With B3PW91, we obtain for Mg3HfZr2Ir3In3 [Imm2, No. 44] (remark: doubtful: it includes the strain energy of another functional's geometry) a MgZrIrIn–MgHfIrIn mixing energy (F-43m endmembers as reference) of -0.492 meV per atom.